Relaxed structures from a DFT study of these cases:
- solid Sc(C13H28N3)(C5H5)2 (C13H28N3 has SMILES CC(C)N=C([N-]C(C)C)N(C(C)C)C(C)C); molecular crystal, hypothetical packing copied from the Y analogue
- gaseous Sc(C13H28N3)(C5H5)2 (C13H28N3 has SMILES CC(C)N=C([N-]C(C)C)N(C(C)C)C(C)C); hypothetical packing copied from the Y analogue

They can include metastable forms, forms that only their symmetry keeps from distorting, and reference structures, such as a clean host or a free molecule. Many lattices were held, and may come from another functional.

The crystal (Sc(C13H28N3)(C5H5)2), relaxed in rev-vdW-DF2 with the lattice free:
{"group": "P2_1/c", "cell": {"a": 8.841, "b": 29.071, "c": 10.258, "beta": 124.12}, "sites": [["C", "4e", 0.0156, 0.6656, 0.859], ["C", "4e", 0.0371, 0.6341, 0.5295], ["C", "4e", 0.0667, 0.0921, 0.6233], ["C", "4e", 0.0718, 0.6092, 0.2829], ["C", "4e", 0.083, 0.6226, 0.9375], ["C", "4e", 0.1191, 0.5871, 0.5371], ["C", "4e", 0.159, 0.2395, 0.4536], ["C", "4e", 0.1733, 0.2161, 0.3391], ["C", "4e", 0.1755, 0.1611, 0.7525], ["C", "4e", 0.1944, 0.058, 0.3278], ["C", "4e", 0.1966, 0.0028, 0.9322], ["C", "4e", 0.2273, 0.116, 0.7402], ["C", "4e", 0.2485, 0.0243, 0.462], ["C", "4e", 0.2783, 0.5774, 0.7067], ["C", "4e", 0.2824, 0.5437, 0.4365], ["C", "4e", 0.3001, 0.714, 0.4238], ["C", "4e", 0.3107, 0.2266, 0.6046], ["C", "4e", 0.3157, 0.6665, 0.367], ["C", "4e", 0.3193, 0.5449, 0.3079], ["C", "4e", 0.3325, 0.1884, 0.4196], ["C", "4e", 0.3631, 0.0722, 0.3305], ["C", "4e", 0.4167, 0.1945, 0.5842], ["C", "4e", 0.4272, 0.6711, 0.2951], ["H", "4e", 0.0116, 0.5611, 0.5053], ["H", "4e", 0.0209, 0.1334, 0.8996], ["H", "4e", 0.0519, 0.2363, 0.9297], ["H", "4e", 0.0603, 0.0567, 0.5866], ["H", "4e", 0.0721, 0.1439, 0.0918], ["H", "4e", 0.0762, 0.011, 0.814], ["H", "4e", 0.0775, 0.2184, 0.212], ["H", "4e", 0.097, 0.6963, 0.879], ["H", "4e", 0.1023, 0.0396, 0.2162], ["H", "4e", 0.1271, 0.0111, 0.4547], ["H", "4e", 0.1435, 0.661, 0.578], ["H", "4e", 0.156, 0.0039, 0.0159], ["H", "4e", 0.1905, 0.5461, 0.19], ["H", "4e", 0.2242, 0.6147, 0.0298], ["H", "4e", 0.2261, 0.738, 0.3235], ["H", "4e", 0.2276, 0.7123, 0.4827], ["H", "4e", 0.2314, 0.5818, 0.7854], ["H", "4e", 0.2659, 0.1877, 0.8333], ["H", "4e", 0.2966, 0.0306, 0.9651], ["H", "4e", 0.3225, 0.5054, 0.9568], ["H", "4e", 0.3247, 0.0953, 0.2312], ["H", "4e", 0.3321, 0.5422, 0.7231], ["H", "4e", 0.3374, 0.0412, 0.5773], ["H", "4e", 0.3404, 0.2394, 0.7162], ["H", "4e", 0.3573, 0.6941, 0.1916], ["H", "4e", 0.3656, 0.1021, 0.8096], ["H", "4e", 0.3812, 0.1665, 0.3649], ["H", "4e", 0.3888, 0.6433, 0.4702], ["H", "4e", 0.3914, 0.6017, 0.7434], ["H", "4e", 0.3931, 0.5135, 0.3147], ["H", "4e", 0.4024, 0.5748, 0.3202], ["H", "4e", 0.4168, 0.5454, 0.5514], ["H", "4e", 0.4302, 0.0417, 0.3206], ["H", "4e", 0.4368, 0.7288, 0.507], ["H", "4e", 0.4375, 0.186, 0.1188], ["H", "4e", 0.4473, 0.6376, 0.2571], ["H", "4e", 0.457, 0.6783, 0.8218], ["H", "4e", 0.4635, 0.0901, 0.4413], ["N", "4e", 0.0992, 0.0978, 0.3346], ["N", "4e", 0.1365, 0.6466, 0.2539], ["N", "4e", 0.1793, 0.5849, 0.4291], ["Sc", "4e", 0.1162, 0.1556, 0.4819]]}

A free molecule (23 C, 38 H, 3 N and 1 Sc atoms), relaxed in rev-vdW-DF2:
65
pbc="F F F"
H -0.465 2.981 0.978
H 0.759 3.531 2.147
H 0.332 1.803 2.057
H 2.878 1.575 1.953
H 3.212 3.296 1.66
H 3.764 2.081 0.49
H 1.211 -0.68 -2.188
H 0.915 0.737 -3.228
H 2.476 -0.121 -3.311
H 1.904 2.981 -2.679
H 3.308 3.09 -1.581
H 3.435 2.154 -3.082
H -1.2 0.648 -3.22
H -2.362 2.001 -3.248
H -2.837 0.432 -2.548
H -3.517 1.551 -0.414
H -3.085 3.119 -1.142
H -2.418 2.655 0.443
H 1.703 -0.292 3.016
H 3.072 -1.417 2.811
H 1.397 -2.032 2.777
H 1.948 -3.111 0.467
H 3.589 -2.426 0.6
H 2.595 -2.078 -0.837
H 1.672 3.46 -0.147
H 3.151 0.635 -1.134
H -0.721 2.367 -1.427
H 2.657 -0.135 0.72
H -1.716 -1.623 -2.676
H -3.817 -2.56 -1.251
H 0.523 -2.724 -1.677
H -2.851 -4.267 0.606
H -0.176 -4.347 0.364
H -4.231 -0.007 1.212
H -4.073 -2.614 1.839
H -2.032 1.222 2.191
H -1.767 -3.019 3.187
H -0.524 -0.63 3.425
N 1.265 1.457 -0.535
N -0.962 0.512 -0.505
N 0.646 -0.676 0.523
C 0.484 2.717 1.46
C 2.942 2.347 1.171
C 1.677 0.211 -2.632
C 2.757 2.423 -2.258
C -2.002 1.144 -2.656
C -2.698 2.275 -0.549
C 2.046 -1.191 2.481
C 2.563 -2.222 0.253
C 1.6 2.523 0.437
C 2.262 1.145 -1.573
C -1.519 1.615 -1.277
C 1.999 -0.984 0.964
C 0.331 0.433 -0.164
C -1.666 -2.321 -1.846
C -2.769 -2.812 -1.094
C -0.487 -2.9 -1.322
C -2.264 -3.713 -0.121
C -0.855 -3.753 -0.247
C -3.419 -0.483 1.759
C -3.337 -1.855 2.092
C -2.267 0.165 2.28
C -2.123 -2.067 2.796
C -1.47 -0.811 2.923
Sc -1.442 -1.409 0.486

A free molecule (23 C, 38 H, 3 N and 1 Sc atoms), relaxed in rev-vdW-DF2:
65
pbc="F F F"
H 2.41 -2.148 3.089
H 3.163 -3.269 1.927
H 1.391 -3.09 1.978
H 1.205 -2.45 -0.489
H 2.922 -2.915 -0.489
H 2.426 -1.356 -1.188
H 1.232 2.673 2.891
H 0.244 2.083 1.531
H 0.168 1.255 3.11
H 2.08 -0.084 3.983
H 3.622 -0.186 3.083
H 3.109 1.36 3.782
H -3.192 -0.696 1.829
H -2.036 0.24 2.812
H -2.54 -1.387 3.338
H -2.405 -2.862 0.68
H -1.677 -3.445 2.199
H -0.681 -3.318 0.724
H 2.077 -0.066 -2.909
H 3.027 1.442 -2.988
H 1.271 1.476 -3.286
H 1.106 3.299 -1.59
H 2.846 3.197 -1.225
H 1.652 3.06 0.091
H 3.45 -1.007 1.029
H 2.711 1.424 1.385
H -0.248 -1.426 2.344
H 2.639 0.819 -0.617
H -2.321 3.023 -2.856
H -0.927 3.379 -0.566
H -4.415 1.41 -2.3
H -2.134 1.961 1.374
H -4.293 0.742 0.3
H -1.633 -2.812 -1.501
H -3.877 -1.552 -2.328
H 0.467 -1.665 -2.719
H -3.144 0.352 -4.1
H -0.468 0.293 -4.334
N 1.483 -0.326 1.275
N -0.785 -0.613 0.504
N 0.548 0.692 -0.759
C 2.344 -2.545 2.069
C 2.231 -2.066 -0.376
C 0.837 1.769 2.401
C 2.747 0.447 3.285
C -2.291 -0.77 2.459
C -1.491 -2.841 1.297
C 2.063 1.009 -2.679
C 1.855 2.797 -0.956
C 2.427 -1.437 1.006
C 1.994 0.846 2.012
C -1.132 -1.401 1.681
C 1.811 1.278 -1.19
C 0.432 -0.081 0.332
C -2.553 2.584 -1.886
C -1.822 2.775 -0.682
C -3.656 1.74 -1.595
C -2.458 2.031 0.34
C -3.59 1.386 -0.227
C -1.68 -1.99 -2.209
C -2.859 -1.326 -2.642
C -0.574 -1.388 -2.853
C -2.475 -0.326 -3.575
C -1.066 -0.355 -3.696
Sc -1.567 0.358 -1.326

A free molecule (23 C, 38 H, 3 N and 1 Sc atoms), relaxed in rev-vdW-DF2:
65
pbc="F F F"
H -1.245 -1.978 3.856
H -2.812 -2.513 3.201
H -2.326 -0.802 3.08
H -2.626 -0.756 0.552
H -3.293 -2.383 0.819
H -2.043 -2.126 -0.421
H 3.306 -1.517 1.95
H 2.405 -0.446 0.847
H 2.214 -0.265 2.607
H 0.998 -1.942 3.981
H 0.392 -3.462 3.258
H 2.136 -3.169 3.364
H 0.553 3.38 1.558
H 1.651 2.154 2.247
H 0.449 2.962 3.289
H -1.99 2.85 1.4
H -1.98 2.402 3.126
H -2.578 1.246 1.909
H -1.44 -2.237 -2.486
H -0.134 -3.305 -3.06
H -0.087 -1.558 -3.423
H 2.289 -1.668 -2.47
H 2.08 -3.364 -1.963
H 2.556 -2.129 -0.77
H -1.068 -3.189 1.596
H 1.428 -2.811 1.069
H -0.279 0.638 2.688
H 0.105 -2.779 -0.61
H 1.263 2.978 -4.022
H 2.265 0.51 -3.667
H 1.376 4.282 -1.658
H 3.043 0.288 -1.093
H 2.496 2.612 0.149
H -2.928 1.273 -0.414
H -2.025 3.764 -0.928
H -2.419 -0.262 -2.562
H -0.97 3.769 -3.401
H -1.184 1.275 -4.414
N -0.071 -1.34 1.473
N -0.167 0.918 0.627
N 0.207 -0.698 -0.89
C -1.957 -1.838 3.035
C -2.374 -1.828 0.58
C 2.348 -0.997 1.795
C 1.164 -2.685 3.184
C 0.626 2.551 2.282
C -1.821 2.02 2.104
C -0.356 -2.304 -2.657
C 1.932 -2.316 -1.655
C -1.325 -2.11 1.659
C 1.201 -2.01 1.81
C -0.4 1.461 1.959
C 0.443 -2.051 -1.373
C -0.013 -0.391 0.397
C 1.654 2.58 -3.089
C 2.18 1.28 -2.902
C 1.709 3.262 -1.845
C 2.589 1.164 -1.546
C 2.301 2.385 -0.895
C -2.445 1.598 -1.33
C -1.966 2.908 -1.599
C -2.172 0.791 -2.458
C -1.414 2.912 -2.902
C -1.52 1.599 -3.431
Sc 0.069 1.416 -1.518
